Simulation summary

Crystal; Symmetry; Method; Result
SmErNCl3; C2/m; r²SCAN+rVV10 shifted to the HSE06 gap; "refractive index for 589 nm light polarised at an angle of 23° to the a-axis 2.00; n (λ = 589 nm, E at 51° to c) 2.07; RI at 589 nm (along b) 2.07"
Rb8Bi2Se; Immm; r²SCAN shifted to the HSE06 gap+SOC; "refractive index n along [100] at λ = 589 nm 2.48; RI at 589 nm (along b) 2.86; n (E ∥ c, λ = 589 nm) 2.63"
Li5NiCl8; Cmmm; r²SCAN+U shifted to the HSE06 gap; "refractive index n along [100] at λ = 589 nm 1.35; RI at 589 nm (along b) 1.52; n (E ∥ c, λ = 589 nm) 1.58"
Sr4WN4Cl2; P2_1/m; r²SCAN shifted to the HSE06 gap; "RI at 589 nm (along b) 2.07; refractive index for 589 nm light polarised at an angle of 11° to the a-axis 2.08; n (λ = 589 nm, E at 19° to c) 2.12"